Computed values

## ordered InP$_{0.25}$As$_{0.75}$ (space group Cm)
r2SCAN results
hole effective mass (harmonic mean over directions): 0.076 m₀

## SrPd2AsSb (space group I4mm)
LAK results
theoretical band gap: 0.00 eV

## PtSn$_2$ZrSe$_8$ (space group C2/m)
PBEsol results
remark: doubtful: the gap is so narrow that the bands may be crossed or inverted
theoretical band gap: 0.02 eV

## TlYBr$_4$ (space group Cmmm), ε_[001] = +0.75%, uniaxial
LDA results
theoretical band gap: 2.43 eV

## TiZrPb$_2$O$_6$ (space group I4mm), ε_[100] = -1%, uniaxial
PBE results
c-axis length: 8.887 Å
density ρ: 7.596 g cm⁻³
average nearest-neighbor distance: 2.041 Å
shortest center-to-vertex distance in the Ti coordination polyhedron: 1.784 Å
distance from Ti to its farthest first-shell neighbor: 1.984 Å
average Poisson strain: 1.111 %

## AlPS$_4$ (space group P$\bar{4}$2c), ε$_{biax}$ = +2.4% in the (001) plane
PBE+D3(BJ) results
static dielectric constant ε$_0$: 6.5

## V$_3$Sb$_2$ (space group R$\bar{3}$m), ε$_{biax}$ = +1% in the (0001) plane
MACE-MPA-0 (machine-learned potential) results
strain energy: 2.247 meV per atom
mean in-plane stress (negative in compression): 1.961 GPa

## ordered W$_{0.75}$Mo$_{0.25}$Te$_2$ (space group Pm), under 1 GPa pressure
PBE+D3(BJ) results
cell volume per atom: 24.1 Å³ per atom

## ordered Sn$_{0.5}$Ge$_{0.5}$Se (space group P2$_1$/m), Pm atomic arrangement with 0% mixed pairs
rev-vdW-DF2 results
density ρ: 5.712 g cm⁻³
average nearest-neighbor distance: 2.653 Å

## InSbSe$_2$Te (space group R3m)
HSE06 results
theoretical direct gap E$_g$,dir: 1.220 eV

## Mn3Pt3SbP2 (space group P-6)
PBE results
N(E) within ~0.2 eV of E$_F$: 0.476 states/eV per atom
degree of spin polarisation around E$_F$: 6.18 %
largest local spin magnetic moment μ$_{spin}$: 3.599 Bohr magnetons

## BiOF (space group Fddd)
PBEsol results
E − E(P4/nmm): 23.82 meV per atom

## NiPdCoMn (space group Pmmm), ε$_{biax}$ = -0.5% in the (001) plane
LDA results
remark: doubtful
Fermi-surface average of v$_F$: 2.199 10⁵ m/s

## SrSnO2 (space group Cmc21)
LDA results
cell volume per atom: 16.1 Å³ per atom

## AlB$_2$P$_3$ (space group Cmcm)
PBE+D2 results
theoretical band gap: 0.51 eV

## Ge$_2$CSe$_6$ (space group C222)
SevenNet-0 (machine-learned potential) results
cell volume per atom: 33.8 Å³ per atom